Simulation summary

Calculations on amorphous Sc49Hf36La15 oxide with r2SCAN meta-GGA (remark: a learned potential made the glass) yield an εs of 20.8.
With r2SCAN with HSE06's shift, we obtain for amorphous Sb0.4Se0.54S0.06 (remark: a learned potential made the glass) a refractive index at 1550 nm of 3.262.
Calculations on amorphous Si0.72Al0.17Sc0.11O1.86 with r2SCAN meta-GGA (remark: a learned potential made the glass) yield a formation energy per atom of -3.004 eV atom⁻¹.
Calculations on amorphous Al0.65Ta0.35O1.85 with r2SCAN with HSE06's shift (remark: a learned potential made the glass) yield a calculated Eg (Tauc) of 5.12 eV and a refractive index at 633 nm of 1.839.
Calculations on amorphous Ta0.46Ti0.31W0.23O2.46 with r2SCAN with HSE06's shift (remark: a learned potential made the glass) yield a calculated Eg (Tauc) of 4.18 eV and a refractive index at 633 nm of 2.093.
With r2SCAN+rVV10, we obtain for amorphous Si59Mg21P13Ge7 oxide (remark: a learned potential made the glass) a mass density (ρ) of 2.575 g cm⁻³, an elastic modulus of 72.2 GPa, a mean cation coordination number of 4.12, an avg. bond length of 1.705 Å and a formation energy per atom of -2.79 eV atom⁻¹.
With r2SCAN with HSE06's shift, we obtain for amorphous hafnium aluminum oxynitride (Al/(Hf+Al) = 0.27, N/(N+O) = 0.16) (remark: a learned potential made the glass) a calculated Eg (Tauc) of 4.56 eV and a refractive index at 633 nm of 2.126.
With r2SCAN meta-GGA, we obtain for amorphous Hf0.52Y0.48O1.76 (remark: a learned potential made the glass) an εs of 19.3.
With r2SCAN with HSE06's shift, we obtain for amorphous Ta58Al31Ti11 oxide (remark: a learned potential made the glass) a calculated Eg (Tauc) of 4.52 eV and a refractive index at 633 nm of 1.992.
With r2SCAN+rVV10, we obtain for amorphous Sb40Ge24Te36 (remark: a learned potential made the glass) a mass density (ρ) of 5.853 g cm⁻³, an elastic modulus of 30.0 GPa, an average atomic coordination of 3.02, an avg. bond length of 2.801 Å and a formation energy per atom of 0.0777 eV atom⁻¹.
With r2SCAN with HSE06's shift, we obtain for amorphous Ge0.22As0.29Se0.49 (remark: a learned potential made the glass) a refractive index at 1550 nm of 2.930.
Calculations on amorphous Zr0.75Ba0.25O1.75 with r2SCAN meta-GGA (remark: a learned potential made the glass) yield an εs of 20.8.
Calculations on amorphous Ge0.3Si0.38Se0.32 with r2SCAN with HSE06's shift (remark: a learned potential made the glass; this method failed a lab check: Tauc gap, between like materials) yield a calculated Eg (Tauc) of 1.00 eV.
With r2SCAN+rVV10, we obtain for amorphous Sn0.46Zn0.42In0.12O1.52 (remark: a learned potential made the glass) a mass density (ρ) of 6.266 g cm⁻³, an elastic modulus of 115 GPa, a mean cation coordination number of 5.20, an avg. bond length of 2.054 Å and a formation energy per atom of -1.70 eV atom⁻¹.
With r2SCAN+rVV10, we obtain for amorphous Si66P28Al6 oxide (remark: a learned potential made the glass) a mass density (ρ) of 2.279 g cm⁻³, an elastic modulus of 57.2 GPa, a mean cation coordination number of 4.04, an avg. bond length of 1.607 Å and a formation energy per atom of -2.75 eV atom⁻¹.
Calculations on amorphous Hf0.51Ta0.36Al0.13O2.115 with r2SCAN+rVV10 (remark: a learned potential made the glass) yield a mass density (ρ) of 8.153 g cm⁻³, an elastic modulus of 121 GPa, a mean cation coordination number of 5.98, an avg. bond length of 2.035 Å and a formation energy per atom of -3.38 eV atom⁻¹.